GaMg$_{14}$Zn [Amm2, no. 38] by r2SCAN => color coordinate L* 96, CIE a* 0.00, b* (CIELAB color) 0.00, colour coordinate C* (CIELAB) 0.00
Ag$_2$Ga$_3$Zn$_3$ [C2/m, no. 12] by r2SCAN => color coordinate L* 90, CIE a* -1, b* (CIELAB color) -3, colour coordinate C* (CIELAB) 3
Sb5Se5S2 [C2/m] by r2SCAN+rVV10 => color coordinate L* 75, CIE a* 0.00, b* (CIELAB color) -2, colour coordinate C* (CIELAB) 2
Zr6CuZn5 [Immm] by r2SCAN => color coordinate L* 79, CIE a* -1, b* (CIELAB color) 4, colour coordinate C* (CIELAB) 5
Mg$_2$Pt$_9$W [P4/mmm, no. 123] by r2SCAN => color coordinate L* 85, CIE a* 2, b* (CIELAB color) 3, colour coordinate C* (CIELAB) 4
AuCRuY$_2$ [P4/mmm, no. 123] by r2SCAN => color coordinate L* 73, CIE a* 5, b* (CIELAB color) -4, colour coordinate C* (CIELAB) 6
CGaTi$_2$ MAX phase by r2SCAN => color coordinate L* 76, CIE a* -1, b* (CIELAB color) 3, colour coordinate C* (CIELAB) 3
CoGa$_3$Y [Pm$\bar{3}$m, no. 221] by r2SCAN => color coordinate L* 80, CIE a* -1, b* (CIELAB color) -1, colour coordinate C* (CIELAB) 1
Bi$_2$Pd$_{15}$Sr$_2$ [R$\bar{3}$m, no. 166] by r2SCAN => color coordinate L* 82, CIE a* 0.00, b* (CIELAB color) 3, colour coordinate C* (CIELAB) 3
Sc6SnBi2Te3 [C2/m] by r2SCAN+rVV10 => color coordinate L* 69, CIE a* 1, b* (CIELAB color) 1, colour coordinate C* (CIELAB) 1
Mg$_5$Pd [P$\bar{6}$2m, no. 189] by r2SCAN => color coordinate L* 91, CIE a* -1, b* (CIELAB color) 0.00, colour coordinate C* (CIELAB) 1
Sn$_3$Y$_4$ [I$\bar{4}$3d, no. 220] by r2SCAN => color coordinate L* 73, CIE a* 1, b* (CIELAB color) 7, colour coordinate C* (CIELAB) 7